{"formula": "HfMoSe4", "sg": "No. 12", "xc": "rVV10", "remark": "without LO-TO splitting", "highest phonon wavenumber at q = 0 (without LO–TO splitting) [cm⁻¹]": 247}
{"formula": "MgVO3", "sg": "No. 63", "xc": "r²SCAN", "remark": "without LO-TO splitting", "highest phonon wavenumber at q = 0 (without LO–TO splitting) [cm⁻¹]": 994}
{"formula": "TaVSe5", "sg": "No. 2", "xc": "PET-MAD-S 1.6 (machine-learned potential)", "remark": "without LO-TO splitting", "highest phonon wavenumber at q = 0 (without LO–TO splitting) [cm⁻¹]": 293}
{"formula": "C15 NbCo2", "case": "uniaxial [111] strain of +1%", "xc": "HSE", "remark": "without LO-TO splitting", "highest phonon wavenumber at q = 0 (without LO–TO splitting) [cm⁻¹]": 384}
{"formula": "Ba2Tl2O5", "sg": "Ima2", "xc": "PET-MAD-S 1.6 (machine-learned potential)", "remark": "without LO-TO splitting", "highest phonon wavenumber at q = 0 (without LO–TO splitting) [cm⁻¹]": 618}
{"formula": "Hf4PtPd", "sg": "P4/mmm", "case": "-1.2% uniaxial strain along [001]", "xc": "GGA-PBEsol", "remark": "without LO-TO splitting", "highest phonon wavenumber at q = 0 (without LO–TO splitting) [cm⁻¹]": 177}
{"formula": "GaAsTe2", "sg": "R-3m", "xc": "PET-OMat-S (machine-learned potential)", "remark": "without LO-TO splitting", "highest phonon wavenumber at q = 0 (without LO–TO splitting) [cm⁻¹]": 145}
{"formula": "Mg3BN3", "sg": "P4/mmm", "case": "-1.2% uniaxial strain along [001]", "xc": "r²SCAN", "remark": "without LO-TO splitting", "highest phonon wavenumber at q = 0 (without LO–TO splitting) [cm⁻¹]": 1789}